Calculated properties

1. aqueous reaction H2O2 + H16GeO2Si9 (SMILES O[Si]1(O)[SiH]2[SiH2][SiH]3[SiH2][SiH]([SiH2]2)[SiH2][GeH]1[SiH2]3) → H2O + H16GeO3Si9 (SMILES O[Si]1(O)[O][GeH]2[SiH2][SiH]3[SiH2][SiH]([SiH2][SiH]1[SiH2]3)[SiH2]2), 1 molar in pure water, molecules treated as undissociated, explicit solvent omitted: ωB97M-V/SMD//B3LYP-D4 (remark: checked against only a few measurements) reaction free energy at 25 °C -446.6 kJ/mol, electronic reaction energy -463.1 kJ/mol
2. aqueous cleavage of the Si-N bond of Si(OPO(OH)2)(OH)2-NHSiH3 (a cluster model of nitride in phosphoric acid) by HF2⁻ with NH4⁺, 3 additional explicit water molecules, 1 M preassociated etchant, associative pathway: PBE0-D3(BJ)/SMD//B3LYP-D4 (remark: this method missed its lab check; ωB97M-V's Si-N barriers are far below those from measured etch rates) Gibbs free energy of activation ΔG‡ at 25 °C for the greatest climb from the reactants or any previously reached minimum 21.9 kJ/mol, log10 of the pseudo-first-order Eyring rate constant per bond in s⁻¹ at 25 °C and 1 mol/L preassociated etchant 9.0
3. H interstitial near the a-Al2O3/β-Ga2O3(-201) interface, 4.3 Å into the β-Ga2O3 from interface 1, bonded to 1 O at charge +1, bonded to 2 Ga at charge -1, Fermi level at the VBM of β-Ga2O3, against H2 molecules: hybrid DFT (HSE06) (remark: one site in one model; not checked against measurements) defect formation energy in charge state +1 -3.04 eV, defect formation energy in charge state -1 5.70 eV
4. hydroxylated (001)-oriented monoclinic ZrO2 surface with 7.5 × 10¹⁴ bridging OH/cm², band of the bend of OH bonded to two Zr (mixed with the symmetric Zr-O stretch of OH bonded to two Zr; antisymmetric Zr-O stretch of OH bonded to two Zr; the 4th highest in wavenumber of 4 such; one mode per cell) at the reacting site before the step O-H* + SiMe3(NMe2) → O-SiMe3* + HNMe2, A_cell = 1.1 nm²: r2SCAN+rVV10 (remark: not checked against measurements; less sure, as it couples to atoms that were held) IIR per cell (E ⊥ surface) 3.7 km/mol